With DFT-PBEsol, we obtain for Ca₃LaTe₄ (Cmmm, no. 65) an E_f of -1.61 eV/atom.

Calculations on Ga₄N₂PAs (P3m1, no. 156) (P3m1-type order, 10% pairs of dissimilar atoms) with revTPSS (remark: doubtful: it includes the strain energy of another functional's geometry) yield an E_f of -0.13 eV/atom.

With r2SCAN+rVV10, we obtain for In2Te5 (Cmc21) an electron band mass of 0.27 m₀.

Calculations on ordered CdSe₀.₅S₀.₂₅Te₀.₂₅ (P1, no. 1) (P1-type order, 60% pairs of dissimilar atoms) with PET-OMat-S (machine-learned potential) yield an E_f of -0.57 eV/atom.